In9AlGa2Te3Se9 [P31m] | DFT-LDA (remark: doubtful: it includes the strain energy of another functional's geometry) | mixing energy relative to In<sub>3</sub>GaTeSe<sub>3</sub> and In<sub>3</sub>AlTeSe<sub>3</sub> in the P3m1 structure -0.472 meV per atom